Compound; Case; Theory; Surface energy [J/m²]
MgZn2-type DyOs2(10-11) slab; top layer a half layer of Os, then DyOs; DFT (r2SCAN); 2.31